{"formula": "gas-phase reaction Ni(tmeda)Cl₂ + F → Ni(CH₃N(CH₂)CH₂CH₂N(CH₃)CH₃)Cl₂ + HF", "case": "tmeda: tetramethylethylenediamine", "xc": "ωB97X-D3(BJ)", "newly formed F–H bond distance in product 2 [Å]": 0.93, "F–H Mayer bond order in the second product (new bond)": 0.97, "F Hirshfeld charge (product 2) [e]": -0.22}